Computed values

At the r²SCAN level, GdCo2RhB2 (space group Cmmm) shows a magnetic moment of 0.00 μ_B/atom. According to r2SCAN+rVV10, AlInSe₃ (space group R3m) has an E_form of -0.82 eV per atom.